Computed values

At the AM05 level, LuPb2VO6 [P4/mmm] shows a density of electronic states g(E) within roughly 0.2 eV on either side of the Fermi level of 0.156 states/eV per atom. According to DFT (PBEsol), IrCuGa6 [P-6m2] has a density of electronic states g(E) within roughly 0.2 eV on either side of the Fermi level of 0.392 states/eV per atom. At the DFT (PBE) level, AgZn2OH3 [P4/mmm] shows a density of electronic states g(E) within roughly 0.2 eV on either side of the Fermi level of 0.112 states/eV per atom. At the rVV10 level, MnNi [R-3m] (remark: not the ground state; doubtful) shows a density of electronic states g(E) within roughly 0.2 eV on either side of the Fermi level of 1.798 states/eV per atom and an average electron speed at the Fermi level of 2.617 10⁵ m/s. At the r2SCAN+rVV10 level, Ge2C3 [R3m] (-2.25% biaxial strain in the (0001) plane) shows a density of electronic states g(E) within roughly 0.2 eV on either side of the Fermi level of 0.115 states/eV per atom, a strain energy of 15.90 meV per atom and an average of the two in-plane principal stresses (tension taken as positive) of -10.40 GPa. At the r2SCAN meta-GGA level, HfPdSe4 [P2/m] (+3% biaxial strain in the (100) plane) (remark: doubtful) shows a density of electronic states g(E) within roughly 0.2 eV on either side of the Fermi level of 0.187 states/eV per atom. At the DFT (PBE) level, Ni4AgCuSn2 [P4/mmm] shows a density of electronic states g(E) within roughly 0.2 eV on either side of the Fermi level of 0.597 states/eV per atom. At the revPBE level, Ni5Ga3 [Cmmm] (+1% uniaxial strain along [100]) shows a density of electronic states g(E) within roughly 0.2 eV on either side of the Fermi level of 0.482 states/eV per atom. At the DFT (PBEsol) level, Nb4AsP3 [C2] (+0.75% biaxial strain in the (010) plane) (remark: doubtful) shows a density of electronic states g(E) within roughly 0.2 eV on either side of the Fermi level of 0.119 states/eV per atom. At the LAK level, CoPt2NiGe4 [Pm] (-1.6% uniaxial strain along [100]) shows a density of electronic states g(E) within roughly 0.2 eV on either side of the Fermi level of 0.362 states/eV per atom. At the rev-vdW-DF2 level, SrCu2Sb2 [P4/nmm] shows a density of electronic states g(E) within roughly 0.2 eV on either side of the Fermi level of 0.319 states/eV per atom. At the DFT (PBE) level, Co4HfZrSi4 [C2/m] (-1.6% biaxial strain in the (001) plane) shows a density of electronic states g(E) within roughly 0.2 eV on either side of the Fermi level of 0.553 states/eV per atom, a strain energy of 7.640 meV per atom and an average of the two in-plane principal stresses (tension taken as positive) of -6.044 GPa.